compound, space group, system, theory, remark, Bader charge of the Co atom in charge state -1 [e]
zinc-blende GeSi, F-43m, Co on Ge's site, DFT (r2SCAN), this charge state isn't settled, -0.76